Simulation summary

compound & case & method & minimum internuclear distance r$_{min}$(Ti–Cl) [angstrom] & interatomic distance d(Ti-As) [angstrom] \\
\hline
gaseous TiCl4(AsH3)⁻ & doublet, in loosely held pieces, anion of: (arsine)tetrachlorotitanium & ωB97X-D3(BJ) & 2.283 & 4.248 \\